DFT results

Q: What does r2SCAN meta-GGA give for Pd₁₅Se₃₂W (space group P1̄, No. 2)?
A: The density is 7.17 g/cm³, the energy above competing phases is 64 meV/atom, the cohesive energy is 3.41 eV/atom and the states at Fermi level is 0.17 per eV per atom.

Task: estimate the r2SCAN meta-GGA result for Cr₅Se₄Te₄ (space group C2/m, No. 12).
Answer: density 6.06 g/cm³, energy above competing phases 31 meV/atom, cohesive energy 3.42 eV/atom and states at Fermi level 0.26 per eV per atom

Task: estimate the r2SCAN meta-GGA result for AgNY₃ (space group Cmcm, No. 63).
Answer: density 5.88 g/cm³, energy above competing phases 53 meV/atom, cohesive energy 4.87 eV/atom and states at Fermi level 0.47 per eV per atom

Q: What does r2SCAN+rVV10 give for ClSTi (space group Pmmn, No. 59)?
A: The density is 3.22 g/cm³, the energy above competing phases is 31 meV/atom, the cohesive energy is 4.89 eV/atom and the states at Fermi level is 0.34 per eV per atom.